With hybrid DFT (HSE06), we obtain for an iron atom occupying a zinc lattice site in zinc-blende ZnSe [F-43m] (total spin moment of 5 μB in the +1 charge state and 4 μB in the 0 charge state) (remark: such values missed their lab check) a FWHM at 0 K of the luminescence from electron capture by a centre of charge +1 of 0.19 eV.
With hybrid DFT (HSE06), we obtain for the complex formed by a scandium atom occupying a hafnium lattice site and an oxygen vacancy in monoclinic hafnium oxide (O sublattice position coordinated by 4 Hf atoms, mean separation 2.20 Å, total spin magnetization 1 μB (charge state 0), 0 μB (charge state -1), metastable state of the 0 defect) (remark: such values missed their lab check) a FWHM at 0 K of the luminescence from electron capture by a centre of charge 0 of 0.48 eV.
With hybrid DFT (HSE06), we obtain for a zirconium interstitial in monoclinic zirconia (total spin moment of 0 μB in the +2 charge state and 1 μB in the +1 charge state) (remark: a lower electronic state was found; the host also self-traps holes; such values missed their lab check) a PL band width W(0 K) for hole capture by the +1 state of 0.47 eV.
Calculations on Re on Mg's site in MgO [Fm-3m] (net spin 3 μB at charge +2 and 2 μB at charge +1) with DD-r2SCAN (remark: such values missed their lab check) yield a PL band width W(0 K) for hole capture by the +1 state of 0.76 eV.
With hybrid DFT (HSE06), we obtain for the complex formed by a sulfur atom occupying a carbon lattice site and a carbon vacancy in 4H-silicon carbide (hh configuration (hexagonal C site + hexagonal C site), total magnetic moment 1 μB for q = +1 and 0 μB for q = 0) (remark: such values missed their lab check) a FWHM at 0 K of the luminescence from electron capture by a centre of charge +1 of 0.39 eV and a PL band width W(0 K) for hole capture by the 0 state of 0.37 eV.
Calculations on a carbon atom occupying an oxygen lattice site in alpha-alumina [R-3c] (net spin moment: 1 μB for charge -1, 0 μB for charge -2, metastable defect configuration for charge -2) with HISS (remark: such values missed their lab check) yield a FWHM at 0 K of the luminescence from electron capture by a centre of charge -1 of 0.78 eV and a PL band width W(0 K) for hole capture by the -2 state of 0.79 eV.
Calculations on the carbon interstitial in diamond cubic silicon (total spin moment of 0 μB in the 0 charge state and 1 μB in the -1 charge state) with hybrid DFT (HSE06) (remark: such values missed their lab check) yield a PL band width W(0 K) for hole capture by the -1 state of 0.15 eV.
With hybrid DFT (HSE06), we obtain for the complex formed by a nitrogen atom occupying an arsenic lattice site and the hydrogen interstitial in cubic gallium arsenide (net spin moment: 1 μB for charge 0, 0 μB for charge -1, metastable defect configuration for charge -1) (remark: such values missed their lab check) a PL band width W(0 K) for hole capture by the -1 state of 0.18 eV.
Calculations on the complex formed by a lanthanum atom occupying a zirconium lattice site and an oxygen vacancy in ordered Hf<sub>0.5</sub>Zr<sub>0.5</sub>O<sub>2</sub> [Pc] (O site, CN = 1 Hf + 2 Zr, ⟨d⟩ = 2.11 Å, M = 1 μB (q = -2) and 0 μB (q = -3)) with HISS (remark: one charge is never the lowest (negative U); the host also self-traps holes; such values missed their lab check) yield a PL band width W(0 K) for hole capture by the -3 state of 0.47 eV.
Calculations on an osmium atom occupying an aluminum lattice site in wurtzite aluminum nitride (total spin moment of 1 μB in the 0 charge state and 2 μB in the -1 charge state) with DFT (r2SCAN) (remark: such values missed their lab check) yield a FWHM at 0 K of the luminescence from electron capture by a centre of charge 0 of 0.52 eV and a PL band width W(0 K) for hole capture by the -1 state of 0.52 eV.
With HISS, we obtain for a vanadium atom occupying a titanium lattice site in anatase titanium dioxide [I4<sub>1</sub>/amd] (total spin moment of 0 μB in the +1 charge state and 1 μB in the 0 charge state) (remark: the host also self-traps holes; such values missed their lab check) a PL band width W(0 K) for hole capture by the 0 state of 0.51 eV.
Calculations on interstitial H next to interstitial N in wurtzite GaN [P63mc] (net spin 0 μB at charge +2 and 1 μB at charge +1) with HISS (remark: the pair isn't bound at some charges; such values missed their lab check) yield a FWHM at 0 K of the luminescence from electron capture by a centre of charge +2 of 0.53 eV.
With HISS, we obtain for the complex formed by a nitrogen atom occupying an oxygen lattice site and an oxygen vacancy in β-gallium oxide (4-fold Ga-coordinated O site (mean distance 2.01 Å) and 3-fold Ga-coordinated O site (mean distance 1.87 Å), total magnetic moment 1 μB for q = +2 and 0 μB for q = +1, metastable configuration for q = +1) (remark: the host also self-traps holes; such values missed their lab check) a PL band width W(0 K) for hole capture by the +1 state of 0.56 eV.
Calculations on a nitrogen atom occupying an oxygen lattice site in rutile germanium dioxide (net spin moment: 0 μB for charge +5, 1 μB for charge +4, metastable defect configuration for charge +5) with HISS (remark: it has rearranged away from the named sites; the same atoms are lower as another defect; an unsure charge correction; such values missed their lab check) yield a FWHM at 0 K of the luminescence from electron capture by a centre of charge +5 of 0.69 eV.